## orthorhombic NiPd5Zn6 [Cmmm]
DFT (r2SCAN) results
ε″ (interband, 0.5 eV): 16
ε″ (interband, 0.75 eV): 14
ε″ (interband, 1 eV): 15
ε″ (interband, 1.25 eV): 14
ε″ (interband, 1.5 eV): 13
ε″ (interband, 2 eV): 11

## hexagonal LuCo3B2 [P6/mmm]
DFT (r2SCAN) results
ε″ (interband, 0.5 eV): 45
ε″ (interband, 0.75 eV): 41
ε″ (interband, 1 eV): 35
ε″ (interband, 1.25 eV): 27
ε″ (interband, 1.5 eV): 28
ε″ (interband, 2 eV): 19

## tetragonal LaPdAlSi2 [I-4m2]
DFT (r2SCAN) results
ε″ (interband, 3 eV): 17
ε″ (interband, 5 eV): 9.5

## tetragonal V5CrGa2 [I4/mmm]
DFT (r2SCAN) results
ε″ (interband, 3 eV): 22
ε″ (interband, 5 eV): 8.4

## rhombohedral BaIrCu2 [R-3m]
DFT (r2SCAN) results
ε″ (interband, 3 eV): 9.4
ε″ (interband, 5 eV): 4.2

## rhombohedral SrLa2Ir9 [R-3m]
DFT (r2SCAN) results
ε″ (interband, 0.5 eV): 95
ε″ (interband, 0.75 eV): 62
ε″ (interband, 1 eV): 49
ε″ (interband, 1.25 eV): 37
ε″ (interband, 1.5 eV): 39
ε″ (interband, 2 eV): 31

## hexagonal InBi [P6_3/m]
r²SCAN+rVV10 results
ε″ (interband, 0.5 eV): 142
ε″ (interband, 0.75 eV): 89
ε″ (interband, 1 eV): 64
ε″ (interband, 1.25 eV): 64
ε″ (interband, 1.5 eV): 44
ε″ (interband, 2 eV): 30

## rhombohedral Ba2Ni2Ge [R-3m]
r²SCAN+rVV10 results
ε″ (interband, 0.5 eV): 44
ε″ (interband, 0.75 eV): 19
ε″ (interband, 1 eV): 13
ε″ (interband, 1.25 eV): 14
ε″ (interband, 1.5 eV): 13
ε″ (interband, 2 eV): 10

## orthorhombic CaZn2Al4 [Cmmm]
DFT (r2SCAN) results
ε″ (interband, 0.5 eV): 57
ε″ (interband, 0.75 eV): 41
ε″ (interband, 1 eV): 40
ε″ (interband, 1.25 eV): 48
ε″ (interband, 1.5 eV): 43
ε″ (interband, 2 eV): 31

## tetragonal TaV2Rh [P4_2/mmc]
DFT (r2SCAN) results
ε″ (interband, 3 eV): 18
ε″ (interband, 5 eV): 11

## tetragonal CsK2Ag2Cl7 [I4/mmm]
r²SCAN+rVV10 results
ε″ (interband, 3 eV): 0.13
ε″ (interband, 5 eV): 0.03

## tetragonal Ti2PdCu2 [P4/nmm]
DFT (r2SCAN) results
ε″ (interband, 3 eV): 16
ε″ (interband, 5 eV): 9.2

## tetragonal Pd2HfSb [P4/mmm]
DFT (r2SCAN) results
ε″ (interband, 3 eV): 17
ε″ (interband, 5 eV): 9.5

## orthorhombic LaRhIr2B2 [Cmmm]
DFT (r2SCAN) results
ε″ (interband, 0.5 eV): 28
ε″ (interband, 0.75 eV): 26
ε″ (interband, 1 eV): 22
ε″ (interband, 1.25 eV): 19
ε″ (interband, 1.5 eV): 26
ε″ (interband, 2 eV): 21

## monoclinic Sr3In3Al2 [C2/m]
DFT (r2SCAN) results
ε″ (interband, 0.5 eV): 67
ε″ (interband, 0.75 eV): 41
ε″ (interband, 1 eV): 34
ε″ (interband, 1.25 eV): 26
ε″ (interband, 1.5 eV): 19
ε″ (interband, 2 eV): 18

## monoclinic La8CuAu2 [C2/m]
DFT (r2SCAN) results
ε″ (interband, 0.5 eV): 105
ε″ (interband, 0.75 eV): 64
ε″ (interband, 1 eV): 47
ε″ (interband, 1.25 eV): 40
ε″ (interband, 1.5 eV): 32
ε″ (interband, 2 eV): 22

## tetragonal Ti2WIn [P4/mmm]
DFT (r2SCAN) results
ε″ (interband, 3 eV): 19
ε″ (interband, 5 eV): 14

## tetragonal Hf2AuGa2 [P4/mbm]
DFT (r2SCAN) results
ε″ (interband, 3 eV): 17
ε″ (interband, 5 eV): 10

## orthorhombic Pd6B [Fddd]
DFT (r2SCAN) results
ε″ (interband, 3 eV): 9.6
ε″ (interband, 5 eV): 4.6

## cubic ScCu4Au [F-43m]
DFT (r2SCAN) results
ε″ (interband, 3 eV): 11
ε″ (interband, 5 eV): 7.6

## tetragonal TaV2Al4 [I4/mmm]
DFT (r2SCAN) results
ε″ (interband, 3 eV): 16
ε″ (interband, 5 eV): 15

## tetragonal Pd15Ga4Bi [P4/mmm]
DFT (r2SCAN) results
ε″ (interband, 0.5 eV): 53
ε″ (interband, 0.75 eV): 34
ε″ (interband, 1 eV): 32
ε″ (interband, 1.25 eV): 39
ε″ (interband, 1.5 eV): 41
ε″ (interband, 2 eV): 31

## CaMg5Ni2 [Immm]
DFT (r2SCAN) results
ε″ (interband, 3 eV): 6.1
ε″ (interband, 5 eV): 2.5

## triclinic NaYbP2S6 [P-1]
DFT (r2SCAN) results
ε″ (interband, 0.5 eV): 3.9
ε″ (interband, 0.75 eV): 2.2
ε″ (interband, 1 eV): 1.6
ε″ (interband, 1.25 eV): 1.1
ε″ (interband, 1.5 eV): 0.69
ε″ (interband, 2 eV): 0.31

## cubic BiPtSe [P2_13]
DFT (r2SCAN) results
ε″ (interband, 3 eV): 17
ε″ (interband, 5 eV): 8.7

## tetragonal TaV4Ru5 [P4/mmm]
DFT (r2SCAN) results
ε″ (interband, 0.5 eV): 93
ε″ (interband, 0.75 eV): 52
ε″ (interband, 1 eV): 34
ε″ (interband, 1.25 eV): 31
ε″ (interband, 1.5 eV): 35
ε″ (interband, 2 eV): 37

## tetragonal Pd5AgGa [P4/mmm]
DFT (r2SCAN) results
ε″ (interband, 0.5 eV): 42
ε″ (interband, 0.75 eV): 38
ε″ (interband, 1 eV): 30
ε″ (interband, 1.25 eV): 26
ε″ (interband, 1.5 eV): 23
ε″ (interband, 2 eV): 17

## orthorhombic WRh2Ir [Cmcm]
DFT (r2SCAN) results
ε″ (interband, 3 eV): 44
ε″ (interband, 5 eV): 11

## tetragonal Sr2RhZn3Ga4 [P-4m2]
DFT (r2SCAN) results
ε″ (interband, 0.5 eV): 58
ε″ (interband, 0.75 eV): 58
ε″ (interband, 1 eV): 29
ε″ (interband, 1.25 eV): 28
ε″ (interband, 1.5 eV): 33
ε″ (interband, 2 eV): 13

## trigonal Mg6AuZn2 [P-3m1]
DFT (r2SCAN) results
ε″ (interband, 0.5 eV): 121
ε″ (interband, 0.75 eV): 84
ε″ (interband, 1 eV): 80
ε″ (interband, 1.25 eV): 49
ε″ (interband, 1.5 eV): 29
ε″ (interband, 2 eV): 13

## Sc3Rh4Bi [R-3m]
DFT (r2SCAN) results
ε″ (interband, 0.5 eV): 40
ε″ (interband, 0.75 eV): 41
ε″ (interband, 1 eV): 37
ε″ (interband, 1.25 eV): 32
ε″ (interband, 1.5 eV): 20
ε″ (interband, 2 eV): 16

## NiRhZn4 [C2/m]
DFT (r2SCAN) results
ε″ (interband, 0.5 eV): 58
ε″ (interband, 0.75 eV): 34
ε″ (interband, 1 eV): 24
ε″ (interband, 1.25 eV): 19
ε″ (interband, 1.5 eV): 15
ε″ (interband, 2 eV): 14